[r2SCANh] thallium indium sulfide (TlInS2) [P3_121, #152]: theoretical E_g = 2.51 eV [lab value: TlInS2 (C2/c): band gap = 2.2 eV (indirect)]
[r²SCAN] rubidium lead trichloride (RbPbCl3) [Im-3, #204]: net magnetization = 0.00 μ_B/atom
[r²SCAN] Rb2ReOF4 [Cmcm, #63]: volume = 19.0 Å³ per atom
[PBE] LaCo2Ni2B4 [P4_2, #77]: incompressibility = 190 GPa
[r2SCAN+U, with Eu²⁺ and U = 5 eV] Li2SrEuF6 [Fm-3m, #225]: r2SCAN+U energy of the lowest unoccupied 4f state = 14.7 eV, r2SCAN+U energy of the highest occupied 4f state = 3.7 eV
[r²SCAN] alpha-tungsten diphosphide: ΔE_f = -0.39 eV per atom
[r2SCAN+U] Fe3VO6 [C2/m, #12]: maximum magnetic moment on an individual atom = 3.88 Bohr magnetons, magnetization = 0.00 T
[PBE] Cs2PbBr6 [Fm-3m, #225]: volumetric mass density = 4.34 g/cm³, signed distance to the hull of all other phases (positive above) = 47 meV per atom, E_coh = 2.54 eV per atom
[r²SCAN] NaLaSb [P4/nmm, #129]: ΔE_f = -0.94 eV per atom
[PBE] ThAu2 [P6/mmm, #191]: ΔE_f = -0.74 eV per atom
[r²SCAN] Ca3Co4Ga4 [I-43m]: ΔE_f = -0.29 eV per atom
[r²SCAN] NaPd2CuZn2 [Cmmm, #65]: shear modulus μ = 41.7 GPa, modulus of elasticity = 109 GPa